formula & space group & case & method & remark & result \\
\hline
tetragonal Y4Al2O & I4/mmm, #139 & - & r2SCAN & - & density ρ 4.19 g/cc; ΔE vs. competing phases 81 meV/atom; cohesive energy per atom 4.91 eV per atom; DOS at EF 0.33 per eV per atom \\
trigonal MnFeGe & P-3m1, #164 & j: 0.98, double counting: fixed, bands: r2scan, kelvin: 600 & r2SCAN+DMFT at 600 K with J = 0.98 eV and a fixed double counting & - & relative resistivity variation (assumed scattering rate 1/τ → 0.1/τ) 3 %; paramagnetic PF (DMFT, 600 K) 1.5 μW/(cm K²); paramagnetic DMFT electronic thermal conductivity at 600 K 7.9 W/(m K) \\
monoclinic SiTeS & C2/m, #12 & - & r2SCAN+rVV10 & - & total magnetic moment per atom 0.0 μB/atom \\
monoclinic Ca2ScNbO6 & P21/c, #14 & - & HSE06, of the electrons alone, at long wavelengths & - & n_max − n_min 0.016; refractive index 2.048 \\
ScNbO4 & Cmmm & - & r2SCAN & - & total magnetic moment per atom 0.0 μB/atom \\
orthorhombic Ba2Ag2Sn & Immm, #71 & - & r2SCAN & - & K0 38 GPa \\
orthorhombic Ag2TeS & Cmc21, #36 & - & Boltzmann equation in r2SCAN+rVV10 & - & mean phonon Γ/ω (r2SCAN+vdW, 300 K) 12.4 % \\
rhombohedral Mg2MnWO6 & R3, #146 & - & r2SCAN+U & - & calculated Kane energy at the minimum direct band gap 0.07 eV; calculated offset of the absorption edge above Eg 0.07 eV; double refraction for 589 nm light 0.081; n at 589 nm 2.29 \\
Cu2MgSiTe4 & I-42m & - & r2SCAN with the gap of HSE06, with independent particles & - & maximum refractive index over all polarization directions at a wavelength of 1550 nm 3.02 \\
trigonal Tm2O2(CN2) & P-3m1, #164 & - & r2SCAN+rVV10 & 4f moments left out & total magnetic moment per atom 0.0 μB/atom \\
monoclinic Cu2ZnSiTe2S2 & C2, #5 & - & harmonic phonons in HSE06 (as a correction to r2SCAN's) & - & average phonon frequency (HSE06) 186 cm⁻¹; harmonic ZPVE at the HSE06 level 34.6 meV/atom; HSE06 frequency of the lowest cell-doubling zone-boundary mode (imaginary modes shown as negative) 51 cm⁻¹; HSE06 maximum phonon frequency ω_max 499 cm⁻¹; per-axis RMS thermal displacement of Zn atoms at 0 K from HSE06 0.04947 angstrom \\
tetragonal KMgP & P4/nmm, #129 & - & HSE06 & - & ΔEf -0.7 eV per atom \\
L12 FeNi3 & Pm-3m & (100) surface & r2SCAN & - & surface energy 2.6 J/m² \\
trigonal Mg2B & P-3m1, #164 & - & r2SCAN, with independent particles & - & extinction coefficient k of the film at 193 nm 1.23; real part of the film's complex refractive index at 193 nm 1.49; thickness for OD 3 at 193 nm 88 nm \\
zincblende magnesium selenide & - & - & DD-RSH-CAM with spin-orbit coupling & - & calculated minimum direct energy gap less the fundamental gap with the dielectric-dependent range-separated hybrid DD-RSH-CAM 0.00 eV \\
tetragonal TiVFe6 & P4/mmm, #123 & (100) surface & r2SCAN & - & surface energy 2.5 J/m² \\